Calculated properties

When gaseous Cu(CO) (name: carbonylcopper) is calculated with ωB97X-D3(BJ), the net Hirshfeld charge on the Cu atom is 0.06 e, the CO ligand charge (Hirshfeld) is -0.06 e, the Hirshfeld spin population on the Cu atom is 0.79 and the carbonyl ligand Hirshfeld spin population is 0.21.
We ran ωB97X-D3(BJ) on gaseous CuHCl⁺ (singlet, rearranged, cation of: chlorohydridocopper) and found that its net Hirshfeld charge on the Cu atom is 0.70 e, its net Hirshfeld charge on the H atom is 0.20 e and its net Hirshfeld charge on the Cl atom is 0.10 e.
We ran ωB97X-D3(BJ) on gaseous Cu(acac)(OH2)⁺ (doublet, cation of: (acetylacetonato)(aqua)copper) (remark: a structure keeps a stray imaginary mode) and found that its net Hirshfeld charge on the Cu atom is 0.75 e, its q_Hirshfeld(acac) is 0.00 e, its Hirshfeld charge on the aqua ligand is 0.25 e, its Hirshfeld spin population on the Cu atom is 0.63, its Hirshfeld spin population on the acetylacetonato ligand is 0.35 and its Hirshfeld spin population on the aqua ligand is 0.02.
When gaseous CuCl(C2H4)⁺ (doublet, cation of: chloro(ethylene)copper) is calculated with ωB97X-D3(BJ), the net Hirshfeld charge on the Cu atom is 0.63 e, the net Hirshfeld charge on the Cl atom is 0.07 e, the net Hirshfeld charge on the ethylene ligand is 0.29 e, the Hirshfeld spin population on the Cu atom is 0.34, the Hirshfeld spin population on the Cl atom is 0.65 and the Hirshfeld spin population on the ethylene ligand is 0.01.
We ran ωB97X-D3(BJ) on gaseous CuCl(OH2)⁻ (doublet, in loosely held pieces, anion of: aquachlorocopper) and found that its net Hirshfeld charge on the Cu atom is -0.34 e, its net Hirshfeld charge on the Cl atom is -0.53 e, its Hirshfeld spin population on the Cu atom is 0.90 and its Hirshfeld spin population on the Cl atom is 0.07.
When gaseous CuCp(PMe3)⁺ (doublet, cation of: (cyclopentadienyl)(trimethylphosphine)copper) is calculated with ωB97X-D3(BJ), the net Hirshfeld charge on the Cu atom is 0.43 e, the charge on the Cp moiety from Hirshfeld population analysis is 0.17 e, the Hirshfeld charge on the trimethylphosphine ligand is 0.40 e, the Hirshfeld spin population on the Cu atom is 0.32, the Hirshfeld spin population on the Cp ligand is 0.66 and the Hirshfeld spin density on the trimethylphosphine ligand is 0.03.
We ran ωB97X-D3(BJ) on gaseous Cu(PMe3) (name: (trimethylphosphine)copper) and found that its net Hirshfeld charge on the Cu atom is -0.20 e, its Hirshfeld charge on the trimethylphosphine ligand is 0.20 e, its Hirshfeld spin population on the Cu atom is 0.88 and its Hirshfeld spin density on the trimethylphosphine ligand is 0.13.
We ran ωB97X-D3(BJ) on gaseous Cu(PH3) (name: (phosphine)copper) and found that its net Hirshfeld charge on the Cu atom is -0.13 e, its Hirshfeld fragment charge q(phosphine) is 0.13 e, its Hirshfeld spin population on the Cu atom is 0.88 and its Hirshfeld spin population on the PH₃ ligand is 0.12.